- AuNiPd$_{2}$ in P4/mmm, no. 123: MACE-MPA-0 (machine-learned potential) B$_{0}$ 156 GPa